Ge2 La6 S14 V1 (P3) / HSE06 / calculated direct band gap: 2.23 eV
Rb2SnBrCl5 (I4mm) / HSE06 / calculated direct band gap: 3.30 eV / calculated band gap in the presence of spin-orbit coupling: 3.19 eV / calculated min. direct gap (incl. SOC): 3.19 eV
Cd1 F8 Rb6 (Fm-3m) / HSE06 / calculated direct band gap: 6.51 eV / calculated band gap in the presence of spin-orbit coupling: 6.47 eV
Li2VO2(PO4) (Pna21) / r2SCAN / calculated direct band gap: 3.59 eV
Bi2PoSe2 (R3m) / HSE06 / calculated direct band gap: 0.65 eV / calculated band gap in the presence of spin-orbit coupling: 0.00 eV
Ba1 Br6 Ce1 Li1 (P-31c) / HSE06 / calculated direct band gap: 4.81 eV
Na1 S1 Te1 Y1 (R3m) / HSE06 / calculated direct band gap: 2.92 eV / calculated band gap in the presence of spin-orbit coupling: 1.60 eV / calculated min. direct gap (incl. SOC): 2.82 eV
Cl1 O2 Pu1 Sr1 (P21/m) / HSE06 / calculated direct band gap: 2.24 eV